{"formula": "a bilayer of ZrSSe (Se-Zr-S from the bottom) on SnSe2 in AbC AcB stacking", "case": "sites lettered from the bottom, anions in capitals, strained to a common lattice", "xc": "HSE06 on r²SCAN+rVV10 geometries", "remark": "not checked against measurements", "valence band maximum relative to the vacuum above (at 0.24 of the way from Γ to M) [eV]": -6.313, "share of the valence band maximum on layer 1 from the bottom [%]": 99, "share of the valence band maximum on layer 2 from the bottom [%]": 1, "conduction band minimum relative to the vacuum above (at M) [eV]": -4.985, "share of the conduction band minimum on layer 1 from the bottom [%]": 43, "share of the conduction band minimum on layer 2 from the bottom [%]": 57}
{"formula": "bilayer of BiTeI (Te-Bi-I from the bottom) in AbC BaC stacking", "case": "sites lettered from the bottom, anions in capitals", "xc": "LDA", "remark": "not checked against measurements", "valence band maximum relative to the vacuum above [eV]": -5.926, "conduction band minimum relative to the vacuum above [eV]": -4.754}
{"formula": "bilayer of GaSe-type Ga2SSe (S-Ga-Ga-Se from the bottom) on PtSe2 in AbC BaaB stacking", "case": "sites lettered from the bottom, anions in capitals, strained to a common lattice", "xc": "HSE06 on r²SCAN+rVV10 geometries", "remark": "not checked against measurements", "valence band maximum relative to the vacuum above (at 0.22 of the way from Γ to M) [eV]": -5.798, "share of the valence band maximum on layer 1 from the bottom [%]": 69, "share of the valence band maximum on layer 2 from the bottom [%]": 31, "conduction band minimum relative to the vacuum above (at 0.44 of the way from Γ to M) [eV]": -3.859, "share of the conduction band minimum on layer 1 from the bottom [%]": 97, "share of the conduction band minimum on layer 2 from the bottom [%]": 3}
{"formula": "ML NbOBr2 (structure type: NbOI2)", "case": "at -1% biaxial strain, relaxed from a polar start", "xc": "LDA", "remark": "not checked against measurements; it has no polar well", "valence band maximum relative to the vacuum above [eV]": -5.859, "conduction band minimum relative to the vacuum above [eV]": -5.166}
{"formula": "bilayer of SnSSe (S-Sn-Se from the bottom) on SnS2 in AbC AcB stacking", "case": "sites lettered from the bottom, anions in capitals, strained to a common lattice", "xc": "r²SCAN+rVV10", "remark": "not checked against measurements", "valence band maximum relative to the vacuum above (at Γ) [eV]": -6.234, "share of the valence band maximum on layer 1 from the bottom [%]": 0.00, "share of the valence band maximum on layer 2 from the bottom [%]": 100, "conduction band minimum relative to the vacuum above (at M) [eV]": -5.092, "share of the conduction band minimum on layer 1 from the bottom [%]": 26, "share of the conduction band minimum on layer 2 from the bottom [%]": 74}